Calculated properties

With r²SCAN, we obtain for Pd2Ni3In2 in C2/m an average volume per atom of 14 A^3/atom.